According to HSE06 hybrid DFT, BaSrBi2Cu2S6 [#38] (remark: doubtful: it includes the strain energy of another functional's geometry) has an energy relative to the composition-weighted average of BaBiCuS3 and SrBiCuS3 in their Cmcm forms of 2.089 meV/atom.